Computed values

amorphous HfO₂ with a surface OH density of 6.7 nm⁻², loss peak (mostly the O-H stretch of OH bonded to two Hf) in the infrared difference spectrum (after less before, reacting groups only, field normal to the surface, 20 cm-1 line width) of the step O-H* + MoO2Cl2 → O-MoO2Cl* + HCl, 1.2 nm² per periodic cell / r2SCAN+rVV10 (remark: such values missed their lab check in r2SCAN+rVV10; one small patch, and a learned potential made the glass; the product may have lower forms) / band position (harmonic approximation) 3817 1/cm
bare Mo(110) surface, band of the antisymmetric deformation of CH3 bonded to C (the lower in wavenumber of 2 such; one mode per cell) at the reacting site after the step ZnEt2 → ZnEt* + Et*, 1.1 nm² per periodic cell / r2SCAN+rVV10 (remark: such values missed their lab check in r2SCAN+rVV10; the product may have lower forms) / band position (harmonic approximation) 1341 1/cm / harmonic vibrational frequency upon H-to-D isotopic substitution 958 1/cm
zircon-type hafnium silicate, Si_Hf–Si_Hf, charge +2, C1 symmetry, local vibrational mode: the 3rd highest of 4 found about its light atoms, in a phonon gap / HSE06 at r2SCAN's lattice (remark: its lab check passed, but had no case like this; further local modes may be missing) / harmonic wavenumber ν̃ 746 1/cm
2H-tungsten diselenide (P6₃/mmc, No. 194), V_W–Hᵢ, 2H polytype, at the measured lattice, charge -2, Cs but nearly C2v symmetry, local vibrational mode: the 3rd highest of 3, a bend or wag of H across its bonds to W and W / RPBE / harmonic wavenumber ν̃ 776 1/cm